Formula & System & Functional & Remark & Result \\
\hline
amorphous Ga-Zn oxide (Ga:Zn = 1:1) & O atom (bonded to 1 Ga and 2 Zn; to 2 Ga and 2 Zn without the defect; 1.90 Å from the defect) at an O vacancy (charge +2; the missing O was bonded to 2 Ga and 1 Zn; nearest metals Ga at 1.9 Å, Zn at 2.0 Å, Ga at 2.7 Å, Ga at 3.3 Å and Zn at 3.4 Å) & r2SCAN & such values missed their lab check; a learned potential made the glass & NQCC C_Q for ¹⁷O 2.74 MHz; quadrupolar asymmetry parameter ηQ 0.86 \\
amorphous oxide with a metal composition of In:Ga:Zn = 3:1:1 & O atom (of a hydroxyl; neighbours In at 2.10 Å (which has 5 O), Zn at 2.24 Å (4 O), In at 2.28 Å (6 O); H at 0.975 Å; 0.97 Å from the defect) at interstitial H (charge -1; as a hydroxyl; nearest metals Ga at 2.5 Å, In at 2.6 Å, In at 2.7 Å, Zn at 2.8 Å and In at 2.8 Å) & HSE06 on r2SCAN geometries & such values missed their lab check; a learned potential made the glass; it may ionize in a larger cell; metals trap two of the electrons, and in HSE06 such forms are almost never as stable as charge +1 & NQCC C_Q for ¹⁷O -5.54 MHz; quadrupolar asymmetry parameter ηQ 0.15 \\
amorphous In-Ga-Zn oxide (In:Ga:Zn = 3:1:2) & O atom (bonded to 1 In, 1 Ga and 1 Zn; 2.79 Å from the defect) at an O vacancy (charge +2; the missing O was bonded to 4 In; nearest metals In at 2.3 Å, In at 2.4 Å, In at 2.5 Å, In at 2.6 Å and Ga at 3.5 Å) & r2SCAN & such values missed their lab check; a learned potential made the glass & NQCC C_Q for ¹⁷O 5.55 MHz; quadrupolar asymmetry parameter ηQ 0.65 \\
amorphous In-Ga-O with In:Ga = 1:1 & O atom (bonded to 1 In and 2 Ga; 3.09 Å from the defect) at interstitial H (charge +1; as a hydroxyl; nearest metals Ga at 2.5 Å, In at 2.7 Å, In at 2.7 Å, Ga at 2.8 Å and In at 3.1 Å) & HSE06 on r2SCAN geometries & such values missed their lab check; a learned potential made the glass & NQCC C_Q for ¹⁷O 5.33 MHz \\